First-principles data

| formula | symmetry | system | functional | remark | result |
|---|---|---|---|---|---|
| bond scission of adsorbed NH$_2$ that gives NH* and H* on ruthenium (10-15) | - | - | rev-vdW-DF2 | not checked against measurements | reaction energy (each species adsorbed separately) -0.06 eV |
| 2H-MoSe$_2$ (space group P63/mmc) with V replacing 2% of the Mo atoms (3.2×10²⁰ cm⁻³) | - | layered bulk, neutral dopants in a periodic supercell, undoped r2SCAN+rVV10 lattice parameters, without SOC | TASK on r2SCAN+rVV10 geometries | the same calculation in HSE06 missed its lab check | optical effective mass of the holes 0.961 m_e; unscreened plasma energy 0.681 eV |
| substitutional Cl at the O site in a-InGaZnO with In:Ga:Zn = 5:1:6 | - | where the host O had bonds of 1.87 Å to Ga and 2.02, 2.10 and 2.14 Å to Zn, Fermi level at the bottom of the conduction band, with respect to 1/2 Cl$_2$ and 1/2 O$_2$ | HSE06 (relaxed in HSE06) | a learned potential made the glass; not checked against measurements; one site in one model; may include the glass's own relaxation | formation energy (charge +1) 1.10 eV; formation energy (charge -1) 2.74 eV |
| two-atom system of uncharged Sc and Nb in free space | - | for the lowest-energy unrestricted determinant found | scalar-relativistic r2SCAN | - | net number of unpaired spins (0.7 Å apart) 0.00; net number of unpaired spins (0.8 Å apart) 0.00; net number of unpaired spins (0.9 Å apart) 0.00; net number of unpaired spins (1 Å apart) 2; net number of unpaired spins (1.1 Å apart) 2; net number of unpaired spins (2 Å apart) 2 |
| loss of one Cl atom from adsorbed AlClF$_2$ to the Al/Ir-terminated IrAl(110) surface, leaving AlF$_2$* and Cl* | - | - | harmonic transition-state theory on rev-vdW-DF2 | this method missed its lab check on barriers; an earlier saddle may be higher | log10 of the forward rate constant in s⁻¹ (200 °C) 8.9; log10 of the forward rate constant in s⁻¹ (300 °C) 9.6; log10 of the forward rate constant in s⁻¹ (400 °C) 10.1; log10 of the backward rate constant in s⁻¹ (300 °C, per site at unit coverages) 9.5; log10 of the reaction probability per collision from the gas (300 °C) 0.0 |
| gas-phase reaction Al(CH3CH(CH3)O)(CH3)2 + Si(NH2)(OSiH3)3 → Al(NHSi(OSiH3)3)(CH3)2 + CH3CH(CH3)OH | - | second reactant: a molecular model of an amino group on oxide; surface modeled: silicon oxynitride | ωB97X-D3(BJ) | - | Al-O distance (reacting bond in the first reactant) 1.70 Å; Al-O Mayer bond order (reacting bond in the first reactant) 1.14; Hirshfeld charge on the Al in the first reactant 0.61 e; H-N distance (reacting bond in the second reactant) 1.01 Å; H-N Mayer bond order (reacting bond in the second reactant) 0.93 |
| electron-induced dipolar dissociation of gaseous BiH$_3$ into H⁻ and BiH$_2$⁺ | - | - | PBE0-D3(BJ)//ωB97X-D3(BJ) | not checked against measurements | thermochemical threshold energy at 0 K 10.09 eV |
| gas-phase dissociative electron attachment e⁻ + Ga(NHMe)3 → Ga(NHMe)2 + NHMe⁻ | - | - | PBE0-D3(BJ)//ωB97X-D3(BJ) | not checked against measurements | thermochemical threshold energy at 0 K 3.06 eV |
| unimolecular decomposition RuO$_3$F⁻ → F⁻ + RuO$_3$ in vacuum | - | - | ωB97M-V//ωB97X-D3(BJ) | not checked against measurements; unsure, as CCSD(T) disagrees | dissociation energy at 0 K 3.22 eV |
| h-BN-like bulk GaN (layers kept flat) with 4.17% cation-site Mg and 4.17% anion-site O substitution | - | fully relaxed, single Ga$_{46}$Mg$_2$N$_{46}$O$_2$ SQS | HSE06 on r2SCAN+rVV10 geometries | this method missed its lab check | calculated band gap (counting any defect levels) 2.73 eV |
| (413) twin boundary of C11b-structured WSi$_2$ | - | - | PBEsol + spin-orbit coupling + Landauer transport | the same calculation in r2SCAN missed its lab check on pure metals' clean boundaries; sensitive to the cell, as the crystal has few channels | specific resistance 26.9 fΩ m²; mean electron reflection probability 79.6 %; Landauer conductance per area 0.02960 ×10¹⁵ S/m² |
| loss of F⁻ from ClF$_2$ on gas-phase electron attachment to leave neutral ClF | - | - | CCSD(T)//ωB97X-D3(BJ) | not checked against measurements | thermochemical threshold energy at 0 K -2.75 eV |
| gas-phase reaction VCl3(OtBu) → VCl3 + OtBu | - | - | r2SCAN-D4//PBE0-D3(BJ) | not checked against measurements | bond dissociation enthalpy at 298 K 351.1 kJ/mol |
| titanium-doped ZrO$_2$ in the polar Pca2_1 phase, Ti on 25% of cation sites | - | σ = 0, Zr$_{24}$Ti$_8$O$_{64}$ SQS (one configuration), homogeneous P reversal through Pbcm, O anions traversing the metal planes | r2SCAN+rVV10 | - | volume per cation site (at the transition state) 31.88 Å³; calculated band gap (at the transition state) 3.16 eV |
| the gas-phase ion-pair formation e⁻ + CH3CF=CH2 → CH2CFCH2⁺ + H⁻ + e⁻ | - | parent molecule: 2-fluoropropene | ωB97M-V//ωB97X-D3(BJ) | not checked against measurements | thermochemical threshold energy at 0 K 11.49 eV |
| the reaction CoCl* + H* → Co* + HCl* on Co/Si-terminated CoSi(100) | - | - | harmonic transition-state theory on r2SCAN+rVV10//rev-vdW-DF2 | the same calculation in rev-vdW-DF2 missed its lab check on barriers; the energy of spin polarization is rev-vdW-DF2's; the saddle is mainly another motion than the bond's breaking; the slab's lower magnetic state isn't used | log10 of the forward rate constant in s⁻¹ (200 °C, per site at unit coverages) -6.8; log10 of the forward rate constant in s⁻¹ (300 °C, per site at unit coverages) -3.1; log10 of the forward rate constant in s⁻¹ (400 °C, per site at unit coverages) -0.4; log10 of the backward rate constant in s⁻¹ (300 °C, per site at unit coverages) 12.5 |
| (111) surface of iridium with 25% of its fcc hollows occupied by oxygen in a 2×2 superstructure | - | N atom (bonded to 2 C and Zr; N-C 1.37 to 1.45 Å, N-Zr 2.15 Å; one of 2 alike) of intact adsorbed ZrCp(NMe2)3, areal coverage of 0.98 per square nanometer | RPBE ΔSCF on r2SCAN+rVV10 geometries | not checked against measurements | core-level N 1s binding-energy shift (relative to N bonded to 2 C and Zr in gaseous ZrCp(NMe2)3, after adding the adsorbate-free surface's work function) 0.02 eV |
| Al2Lu | Fd-3m | Lu vacancy | RPBE + transition-state theory with r2SCAN vibrations | the same calculation in r2SCAN missed its lab check on diffusion in compounds | log10 of the defect's own diffusion coefficient in cm²/s at 300 °C -9.4 |
| the reaction MoOCl4* → MoCl4* + O* on Mo(110) precovered with 10.7 Si per nm² | - | 1.12 nm² cell | rev-vdW-DF2 | this method missed its lab check on clean surfaces' barriers; the surface itself rearranges; an adsorbed state may be short-lived; it may split as it lands; a ligand has nearly left the adsorbed molecule | activation barrier from the adsorbed reactant 0.52 eV |
| O$_3$ at the H-terminated 4H-SiC(0001) surface, one H atom per topmost Si | - | coverage 1.02 per nm², reacted: split into OH (with H from the surface, on Si) and O2H (with H from the surface, on Si), 1 O-O bond opened | r2SCAN+rVV10 | not checked against measurements; other products may be lower | reactive adsorption energy from the gas (negative if exothermic) -7.63 eV |
| h-BN-like GaN with 58.3% Sc substitution on the cation sublattice, layers constrained to be planar | - | fully relaxed, single Sc$_{28}$Ga$_{20}$N$_{48}$ SQS | r2SCAN+rVV10 | not checked against measurements | energy relative to the wurtzite phase 31.8 meV per formula unit |
| reaction AlCpI2* → AlI2* + (Cp)* on Al-terminated Al3Ti(110) | - | - | optB88-vdW//rev-vdW-DF2 | this method puts whole depositions too far uphill | reaction energy (each species adsorbed separately) 0.11 eV |
| Al vacancy on Al-terminated D513 Ni2Al3(10-10) | - | unreconstructed surface, lowest-energy termination | PBEsol + transition-state theory with r2SCAN vibrations | the same calculation in r2SCAN missed its lab check on pure metals' adatoms | log10 of the defect's own diffusion coefficient in cm²/s at 300 °C (across [010]) -18.0; log10 of the surface mass-transport diffusivity δD in cm³/s at 100 °C (across [010], stoichiometric crystal) -47.0; log10 of the surface mass-transport diffusivity δD in cm³/s at 300 °C (across [010], stoichiometric crystal) -33.3; log10 of the surface mass-transport diffusivity δD in cm³/s at 400 °C (across [010], stoichiometric crystal) -29.6 |
| bare Si(001) slab with the (2×1) reconstruction | - | band of the As-H stretch of AsH2 bonded to Si (the lower in wavenumber of 2 such; one mode per cell) at the reacting site after the step AsH3(g) → AsH2* + H* (at the two atoms of one dimer (bare Si and bare Ge)), cell area 2.4 nm² | DFT (PBEsol) | not checked against measurements; the product may have lower forms; rough, from few k-points | infrared intensity (per cell, summed over both in-plane directions) 17 km/mol |